According to HSE06, B on Si's site next to vanadium (V, which isn't a vacancy) on Si's site in 4H-SiC (space group P63mc) (4H polytype, charge -1, spin 1/2, on the hexagonal site of Si and the quasi-cubic site of Si, about C1 symmetry, nucleus: C with 3 Si at 1.87 to 1.88 Å and 1 V at 2.02 Å, 2.02 Å from the atom with the most spin) has an isotropic ¹³C hyperfine coupling a of -19.9 MHz, an axial ¹³C hyperfine coupling b (A∥ = a + 2b) of 0.82 MHz, a net spin on the atom (in its Voronoi cell) of -0.011 electrons, a net s spin on the atom (in its PAW sphere) of -0.003 electrons and a net p spin on the atom (in its PAW sphere) of -0.016 electrons. At the DD-PBE0 on HSE06 geometries level, W on C's site in C (space group Fd-3m) (charge -1, spin 1/2, about D2d symmetry, nucleus: C with 4 C at 1.53 to 1.55 Å, 4.38 Å from the atom with the most spin, mean of 4 alike) shows an isotropic ¹³C hyperfine coupling a of 3.70 MHz, an axial ¹³C hyperfine coupling b (A∥ = a + 2b) of 0.25 MHz and a net spin on the atom (in its Voronoi cell) of 0.001 electrons.